Computed values

| compound | space group | case | functional | remark | result |
|---|---|---|---|---|---|
| Ni4AgAl5 | P4/mmm, no. 123 | neutral Ni-on-Ag antisite defect (NiAg), 40 atoms per supercell | MS0 | - | DOS within ~0.4 eV of EF 0.365 states/eV per atom |
| ordered Zr0.5Ti0.5VN2 | R-3m, no. 166 | - | r²SCAN+D3(BJ) | - | DOS within ~0.4 eV of EF 0.622 states/eV per atom |
| Rh3NiZn4 | P4/mmm, no. 123 | - | DFT (LDA) | - | DOS within ~0.4 eV of EF 0.671 states/eV per atom |
| T2-Ta5B2Si | I4/mcm | neutral B-on-Si antisite, 32-atom cell | DFT (PBEsol) | - | DOS within ~0.4 eV of EF 0.396 states/eV per atom |
| Zr6FeSn2 | P-62m | neutral Sn interstitial, 27-atom cell | DFT (r2SCAN) | - | DOS within ~0.4 eV of EF 0.806 states/eV per atom |
| AuCu2Mg | F222, no. 22 | - | DFT (r2SCAN) | - | DOS within ~0.4 eV of EF 0.286 states/eV per atom; Hill shear modulus 36.95 GPa; Hill-averaged Young's modulus 100.5 GPa; ν (Hill average) 0.360; aggregate compressional wave velocity VP 4.095 km/s; aggregate shear-wave velocity VS 1.917 km/s |
| MgAuSb | I-4m2 | Si substituting for Sb, under -2% of biaxial strain in the (001) plane, 1 in 8 | DFT (PBEsol) | - | DOS within ~0.4 eV of EF 0.135 states/eV per atom |
| Ca2MgNi2 | P4/mbm, no. 127 | neutral Mg vacancy (VMg), 30 atoms per supercell | hybrid DFT (HSE06) | - | DOS within ~0.4 eV of EF 0.457 states/eV per atom |
| μ-phase Ta7Ni6 | - | Nb dopant on a Ta site (NbTa) (15-fold site), 1 of 28 replaced | BEEF-vdW | - | DOS within ~0.4 eV of EF 0.960 states/eV per atom |
| Sr2ZnGa4Al3 | P-4m2, no. 115 | neutral Al-on-Ga antisite defect (AlGa) (site 1 of 3), 30 atoms per supercell | optPBE-vdW | - | DOS within ~0.4 eV of EF 0.264 states/eV per atom |
| TiCuAl6 | P4/mmm, no. 123 | - | SG4 | - | DOS within ~0.4 eV of EF 0.514 states/eV per atom |
| W4C3 | R-3m | - | MS-B86bl | - | DOS within ~0.4 eV of EF 0.487 states/eV per atom |
| NaRuBi2O6 | R3 | S substituting for O (3-fold site), 1 in 18 | DFT (r2SCAN) | - | DOS within ~0.4 eV of EF 0.474 states/eV per atom |
| C15 ScNi2 | - | - | hybrid DFT (HSE06) | - | DOS within ~0.4 eV of EF 0.516 states/eV per atom |
| Ca2CoPt3Si4 | P-4m2 | - | r²SCAN+rVV10 | - | DOS within ~0.4 eV of EF 0.406 states/eV per atom; spin polarisation of the electronic states near the Fermi level 2.97 %; largest on-site spin moment 0.968 μB |
| L12 Ni3Fe | Pm-3m, no. 221 | Mo dopant on a Fe site (MoFe), doped with 25% molybdenum | TM | - | DOS within ~0.4 eV of EF 0.909 states/eV per atom; spin polarisation of the electronic states near the Fermi level -45.58 %; net magnetic moment of the simulation cell (spin only) 14.57 μB; largest on-site spin moment 3.046 μB |
| Ti2Co3Sn2 | R3m | Cu substituting for Co (site 3 of 3), 1 in 12 | DFT (r2SCAN) | - | DOS within ~0.4 eV of EF 0.518 states/eV per atom; spin polarisation of the electronic states near the Fermi level 12.31 %; net magnetic moment of the simulation cell (spin only) 5.97 μB; largest on-site spin moment 1.329 μB |
| YRh4B4 | P42/nmc, no. 137 | N dopant on a B site (NB), 1 of 16 replaced | hybrid DFT (HSE06) | - | DOS within ~0.4 eV of EF 0.271 states/eV per atom |
| CaCu6Sb4 | P3, no. 143 | neutral Sb vacancy (VSb) (9-fold site), 33 atoms per supercell | DFT (r2SCAN) | - | DOS within ~0.4 eV of EF 0.354 states/eV per atom |
| ordered MoReS2.5Te1.5 | Pm, no. 6 | - | r²SCAN+D3(BJ) | - | DOS within ~0.4 eV of EF 0.398 states/eV per atom |
| SrAuP | Immm, no. 71 | - | GAM | doubtful | DOS within ~0.4 eV of EF 0.123 states/eV per atom |
| YNi11Si | C2/m, no. 12 | neutral Ni vacancy (VNi) (next to 8 Ni and 2 Si), 26 atoms per supercell | DFT (PBEsol) | - | DOS within ~0.4 eV of EF 1.528 states/eV per atom; spin polarisation of the electronic states near the Fermi level -14.55 %; net magnetic moment of the simulation cell (spin only) 2.795 μB; largest on-site spin moment 0.218 μB |
| V11Mo | Immm, no. 71 | - | AM05 | - | DOS within ~0.4 eV of EF 1.544 states/eV per atom |
| Hf2NbGe | P4/mmm, no. 123 | neutral Hf-on-Ge antisite defect (HfGe), 32 atoms per supercell | DFT (r2SCAN) | - | DOS within ~0.4 eV of EF 0.734 states/eV per atom |